First-principles data

* hexagonal WC(10$\bar{1}$0) contact to cubic MgO(100): r²SCAN+rVV10 with HSE06 band edges (remark: this method failed a lab check: a barrier's change between two metals on one substrate) n-SBH 4.13 eV, p-SBH 2.56 eV